Computed values

monoclinic GaNaP in C2/m was studied in a fit to the RPA's screening (on r²SCAN's bands), where its inverse range of the screening equals 1.13 Å⁻¹.
Ga2AlAsTe3 in P1 was studied in a fit to the RPA's screening (on r²SCAN's bands), where its inverse range of the screening equals 1.16 Å⁻¹.